Calculated properties

* SrCaPb2Ti4O12 [I4/mmm]: rVV10 (remark: doubtful: it includes the strain energy of another functional's geometry) mixing energy relative to SrPbTi2O6 and CaPbTi2O6 in the P4/mmm structure 0.911 meV/atom
* (11-20) CdHgZnSe3 surface [P3m1], t_film = 8.6 Å: GGA-PBE surface energy per unit area 0.18 J/m2